## S vacancy with added NH near the interface of amorphous Al₂O₃ on single-layer MoS₂, 1.5 Å into the monolayer MoS2 from interface 1
r²SCAN+rVV10 results
remark: one site in one model; not checked against measurements
passivation reaction energy (negative if exothermic) exchanging atoms with N2 molecules and H2 molecules (Fermi level at mid-gap of monolayer MoS2): -2.94 eV
passivation reaction energy (negative if exothermic) from NH3, releasing H2 (Fermi level at mid-gap of monolayer MoS2): -1.95 eV

## an O vacancy with added NH near the interface of amorphous Al2O3 on amorphous InGaZnO4, 0.4 Å into the amorphous Al2O3 from interface 2
HISS results
remark: one site in one model; includes a wider rearrangement of the stack; a lower state of another sort isn't counted; an unsure charge correction; a lower structure may be missing; the passivant doesn't stay bonded at the defect; not checked against measurements
reaction energy of passivation referenced to N₂ and H₂ molecules (exothermic < 0), Fermi level at amorphous InGaZnO₄ mid-gap: -1.07 eV
energy of the passivation reaction with NH₃ that releases H₂ (negative = exothermic), E_F at midgap of amorphous InGaZnO₄: 0.15 eV

## Si_3≡Si• plus NH₂ near the Si(001) interface with Si₂N₂O, 1.0 Å into the Si from interface 2
HISS results
remark: one site in one model; the site was built around H, so may be tight; a lower structure may be missing; the passivant also bonds to other atoms; its depth differs with its charge; not checked against measurements
E_pass with N₂ and H₂ molecules, E_F at midgap of Si, negative means exothermic: -1.80 eV
defect passivation energy with NH₃ as the reactant and 1/2 H₂ as the byproduct (Fermi energy at the center of the silicon bandgap, negative if exothermic): -0.58 eV

## Si dangling bond (backed by one Ge, one O and one Si) with added NH2 near the interface of HfO2/SiO2 on Si0.5Ge0.5(001) strained to Si, 0.6 Å into the Si0.5Ge0.5 from interface 1, the upper (001) face of Si0.5Ge0.5 against SiO2
r2SCAN results
remark: one site in one model; the site was built around H, so may be tight; a lower structure may be missing; not checked against measurements
reaction energy for passivation exchanging atoms with gas-phase N₂ and H₂, Fermi level at mid-gap of Si₀.₅Ge₀.₅, exothermic negative: -2.47 eV
energy of passivation by NH₃ with release of 1/2 H₂ (exothermic if negative), Fermi level at mid-gap of Si₀.₅Ge₀.₅: -1.48 eV